Simulation summary

Task: estimate the HSE06 ΔSCF on r2SCAN geometries result for an antimony-on-gallium antisite in zinc-blende gallium antimonide (charge +2, atom: Sb with 4 Sb at 2.85 Å, part of the defect) (remark: such values missed their lab check, which had only other elements; one k-point can split like atoms by about 0.3 eV).
Answer: core-level Sb 3d binding-energy shift (relative to the perfect crystal) 1.65 eV

Q: What does PBEsol ΔSCF on r2SCAN geometries give for a substitutional antimony atom next to a substitutional gallium atom in diamond-cubic germanium (at the measured lattice, charge 0, atom: Sb with 1 Ga at 2.61 Å and 3 Ge at 2.61 Å, part of the defect) (remark: such values missed their lab check, which had only other elements; one k-point can split like atoms by about 0.3 eV)?
A: The core-level Sb 3d binding-energy shift (relative to Sb on Ge's site at charge +1) is -0.42 eV.